| crystal | space group | functional | V/N [A^3/atom] |
|---|---|---|---|
| tetragonal CaIn<sub>2</sub>Bi<sub>2</sub> | I4/mmm | r²SCAN+rVV10 | 30.8 |
| orthorhombic Nb<sub>5</sub>Si | Cmmm | r2SCAN | 17.2 |
| tetragonal Ba<sub>2</sub>In<sub>4</sub>Ga<sub>3</sub>Ge | P-4m2 | r2SCAN | 26.5 |
| monoclinic PdCuZn<sub>4</sub> | C2/m | r2SCAN | 13.5 |
| tetragonal LaOsSi | P4/nmm | r2SCAN | 21.8 |
| tetragonal LaPt<sub>2</sub>In<sub>2</sub> | I4/mmm | r2SCAN | 22.6 |
| monoclinic BaSrGeSe<sub>4</sub> | P2<sub>1</sub>/m | r²SCAN+rVV10 | 29.5 |
| tetragonal RuCuZn | P4/nmm | r2SCAN | 12.8 |